First-principles data

DFT-r2SCAN gives Na3Al(HPO4)(PO4)(OH) (C2/m) an electrons per atom (filled shells, Al 3p) of 0.7, a band centre from the valence band top (filled shells, Al 3p) of -5.30 eV, an electrons per atom (filled shells, H 1s) of 0.3, a band centre from the valence band top (filled shells, H 1s) of -7.19 eV, an electrons per atom (filled shells, P 3p) of 1.1 and a band centre from the valence band top (filled shells, P 3p) of -5.15 eV. DFT-r2SCAN predicts that RbCdIn₆ (P4/mmm) has an electrons per atom (filled shells, Rb 4p) of 6.0, a band centre from the Fermi level (filled shells, Rb 4p) of -12.27 eV, an electrons per atom (filled shells, Cd 4d) of 9.9, a band centre from the Fermi level (filled shells, Cd 4d) of -9.40 eV, an electrons per atom (filled shells, In 5s) of 1.2 and a band centre from the Fermi level (filled shells, In 5s) of -5.40 eV. DFT-r2SCAN predicts that YPd₁₅In₄ (P4/mmm) has an electrons per atom (filled shells, In 5p) of 1.9 and a band centre from the Fermi level (filled shells, In 5p) of -3.61 eV. DFT-r2SCAN predicts that Th(TeO₃)₂ (P2₁/c) has an electrons per atom (filled shells, Th 6d) of 1.3, a band centre from the valence band top (filled shells, Th 6d) of -3.27 eV, an electrons per atom (filled shells, Th 5f) of 0.6, a band centre from the valence band top (filled shells, Th 5f) of -2.10 eV, an electrons per atom (filled shells, Te 5s) of 1.4 and a band centre from the valence band top (filled shells, Te 5s) of -7.74 eV.